## Rh (metallic rhodium), substitutional antimony impurity
RPBE results
remark: the same calculation in PBEsol missed its lab check
relaxation volume: 5.8 Å3
rate of change of formation energy with (111) in-plane biaxial tensile strain: -129 meV/%
strain derivative of the defect formation energy under uniaxial tension along [100]: -35 meV/%

## the reaction HCN* → CN* + H* on Al/Ni-terminated NiAl(110)
harmonic transition-state theory on r2SCAN+rVV10//rev-vdW-DF2 results
remark: the same calculation in rev-vdW-DF2 missed its lab check on barriers
log10 of the rate constant of the forward reaction in s⁻¹ at 200 °C: 2.9
log10 of the rate constant of the forward reaction in s⁻¹ at 300 °C: 4.7
log10 of the rate constant of the forward reaction in s⁻¹ at 400 °C: 6.0
log₁₀(k_−1/s⁻¹), reverse step, per site with θ = 1 for each reacting adsorbate, T = 300 °C: 2.2
log10 of the reactive sticking probability at 300 °C: -0.1

## zinc-blende Ge0.5Si0.5, gold at the silicon position, modeled as ordered, q = -1 defects at 1E20/cm³, no phonon scattering by electrons or holes
HSE06 (partly with r2SCAN force constants) + T-matrix and Boltzmann transport results
remark: the same calculation in r2SCAN missed its lab check on dopants that give free carriers; rough, as its electronic state depends on the k-points; the real, disordered material conducts heat much less well; the force constants are rough
phononic thermal conductivity kph at 200 K: 36.0 W m⁻¹ K⁻¹
phononic thermal conductivity kph at 400 K: 23.3 W m⁻¹ K⁻¹
phononic thermal conductivity kph at 600 K: 18.5 W m⁻¹ K⁻¹

## amorphous In-Ga-Zn oxide (In:Ga:Zn = 1:3:6), Zn atom (neighbours O at 1.90, 1.97 and 1.98 Å; nearest metal Ga at 2.79 Å; 1.99 Å from the defect) at an O vacancy (charge +1; the missing O was bonded to 1 Ga and 3 Zn; nearest metals Ga at 1.6 Å, Zn at 2.0 Å, Zn at 2.0 Å, Zn at 2.6 Å and Zn at 3.5 Å)
r2SCAN results
remark: not checked against measurements; a learned potential made the glass; the isotropic part lacks core polarization; this form is never the stable one in HSE06
isotropic part of the ⁶⁷Zn hyperfine interaction: 76.8 MHz
⁶⁷Zn hyperfine principal value (smallest in magnitude): 65.5 MHz
intermediate-magnitude principal value of the ⁶⁷Zn hyperfine tensor: 73.6 MHz
largest-magnitude principal component of the zinc-67 hyperfine interaction: 91.4 MHz

## single gas-phase pair of neutral Na and Co atoms, lowest state found, E(AB) − E(A) − E(B)
scalar-relativistic LDA results
remark: not checked against measurements
interaction energy at a separation of 1.6 Å: 1.974 eV
interaction energy at a separation of 1.8 Å: 0.064 eV
interaction energy at a separation of 2 Å: -0.944 eV
interaction energy at a separation of 2.2 Å: -1.458 eV

## polar orthorhombic HfO2 (space group Pca2_1) with 3.12% of the cations replaced by Sc and 1.56% of the anions replaced by F, no applied stress, one quasirandom Hf31ScO63F supercell, lowest-energy route found for polarity inversion of 32 f.u., path unconstrained
r2SCAN+rVV10 results
volume per cation site (TS): 32.86 Å3
computed Eg (at the transition state): 4.97 eV

## the reaction Ru(Me-amd)(CO)2* → Ru(Me-amd)(CO)* + CO* on Ru(10-15), Me-amd: N,N'-dimethylacetamidinate
optB88-vdW//rev-vdW-DF2 results
remark: this method puts whole depositions too far uphill
ΔEr (each adsorbed species calculated separately): -0.10 eV

## gas-phase reaction Sn(nPr)4 → SnH(nPr)3 + propene
ωB97M-V//PBE0-D3(BJ) results
remark: not checked against measurements
reaction enthalpy ΔHr at T = 298 K: 103.5 kJ/mol
Gibbs free energy of reaction at 298 K and 1 bar: 44 kJ/mol
Gibbs free energy of reaction at 500 K and 1 bar: 2 kJ/mol
Gibbs free energy of reaction at 700 K and 1 bar: -40 kJ/mol

## ZnO (zinc(II) oxide), indium at the zinc position adjacent to a zinc vacancy defect, charge -1, atom: O with 3 Zn at 1.88 to 1.89 Å, 2.1 Å from the defect
PBEsol ΔSCF on r2SCAN geometries results
remark: such values missed their lab check
O 1s core-electron binding energy shift (ΔCEBE) relative to the pristine lattice: -1.46 eV

## amorphous InGaZnO4 generated with a cooling rate of 270 K/ps, Zn atom (bonded to 4 O at 1.92 to 2.03 Å), pristine, quenched model 3
HSE06 on r2SCAN geometries results
remark: such values missed their lab check; a learned potential made the glass
QCC C_Q for Zn-67: 20.9 MHz

## dissociation of adsorbed CHNH into adsorbed HCN and H on the Co/Si-terminated CoSi(100) surface
RPBE//rev-vdW-DF2 results
Ea from the adsorbed reactant: 1.70 eV

## amorphous HfO2 surface with an OH density of 6.7 nm⁻², reaction O-H* + InMe3 → O-InMe2* + CH4 (InMe3 = trimethylindium), surface cell area 1.19 nm², p = 10 Pa
transition-state theory on optB88-vdW//r2SCAN+rVV10 results
remark: not checked against measurements; one patch of a glass that a learned potential made
Ea,des of the gaseous product at 250 °C (Arrhenius): 0.03 eV
decadic logarithm of the rate constant for release of the gaseous product from the surface in s⁻¹ at 250 °C: 12.6

## Mg-substituted polar orthorhombic Hf0.5Zr0.5O2 with Mg on 9.38% of cation sites and 4.69% of the O sites vacant to compensate it, zero stress, one Zr15Hf14Mg3O61 special quasirandom structure (SQS)
r2SCAN+rVV10 results
effective coordination number of oxygen: 3.4
average bond distance of O to its bonded neighbors: 2.125 Å

## monoclinic zirconium oxide, silicon at the zirconium position adjacent to an oxygen self-interstitial, charge 0, at a 3-fold site of O, C1 symmetry, local vibrational mode: the highest of 2, mainly a stretch of O-O
r2SCAN results
remark: the structure may be metastable in r2SCAN
proportion of the vibrational mode's kinetic energy localised on the oxygen of the defect: 0.53
normalised kinetic energy distribution (KED) weight in the mode for a neighbouring O atom 1.45 Å away from the defect's O: 0.39
normalized kinetic energy distribution (KED) weight in the mode for a neighboring O atom 1.66 Å away from the defect's Si: 0.05

## Co (cobalt metal) (space group P63/mmc, #194), N atoms randomly occupying interstitial sites, 3.1 for every 100 sites of the host lattice, starting from ferromagnetic order
r2SCAN on PBEsol geometries results
remark: this functional tends to overestimate metals' moments
electronic density of states at the Fermi energy, N(EF): 0.76 states/(eV atom)

## bare Ir(111) slab, C atom (bonded to 3 H and N; one of 2 alike) of intact adsorbed HNMe2, adsorbate coverage of 0.98 per nm²
PBEsol ΔSCF on r2SCAN+rVV10 geometries results
remark: its lab check passed, but had no case like this
carbon 1s electron binding energy below the Fermi level after calibration against a single experimental peak: 285.29 eV